First-principles data

## InAl2As3 in Imm2, +2% uniaxial strain along [001], other dimensions held
DFT-PBEsol results
remark: doubtful
⟨ε_∞⟩: 11.26
isotropically averaged refractive index n(λ → ∞): 3.355

## Ni₂AuIn₄ in #166
AM05 results
density of electronic states g(E) within roughly 0.2 eV on either side of the Fermi level: 0.466 states/eV per atom